First-principles data

r2SCANh run on triclinic Mo11RhSi24 (space group #1) finished: net magnetic moment μ = 0.02 Bohr magnetons per atom
r2SCAN+rVV10 run on beta-Al2TiO5 (space group Cmcm) finished: average electron effective mass = 2.89 m_0
r2SCAN meta-GGA run on orthorhombic CuNiY (space group #51) finished: H adsorption energy (r2SCAN) = -0.736 eV
r2SCAN+U+rVV10 run on orthorhombic GdMnO3 (space group #62) finished: maximum local magnetic moment = 6.85 μ_B, μ0M = 0.61 T, ferromagnetic stabilization energy relative to the lowest competing magnetic order = -12 meV per magnetic atom